DFT results

crystal & symmetry & system & functional & result \\
\hline
2H-AlN & - & zirconium–magnesium defect pair (Zr_Al–Mg_Al) & r2SCAN meta-GGA & E_rel (lowest found at r = 4.37 Å, q = 0, zero at the nearest pair) 0.19 eV \\
wurtzite GaN & P63mc & Cd on Ga's site next to Sn on Ga's site & r2SCAN meta-GGA & E_rel (lowest found at r = 4.5 Å, q = 0, zero at the nearest pair) 0.11 eV \\
m-HfO2 & - & vacancy–aluminum defect pair (v_O–Al_Hf) & r2SCAN meta-GGA & E_rel (lowest found at r = 4.87 Å, q = +1, zero at the nearest pair) 0.74 eV; E_rel (lowest found at r = 4.98 Å, q = +1, zero at the nearest pair) 0.84 eV \\
monoclinic ZrO2 & P21/c & La on Zr's site next to Ta on Zr's site & r2SCAN meta-GGA & E_rel (lowest found at r = 4.56 Å, q = 0, zero at the nearest pair) 0.18 eV \\
zincblende GaAs & F-43m & tin–nitrogen defect pair (Sn_Ga–N_As) & r2SCAN meta-GGA & E_rel (lowest found at r = 4.7 Å, q = +1, zero at the nearest pair) -0.03 eV \\